Calculated properties

Formula & Symmetry & Theory & Longitudinal speed of sound in a polycrystal [km/s] & Transverse speed of sound in a polycrystal [km/s] & Elastic Debye temperature [K] \\
\hline
ScNi$_4$Li & F$\bar{4}$3m, no. 216 & SevenNet-l3i5 (machine-learned potential) & 5.955 & 3.079 & 437.9 \\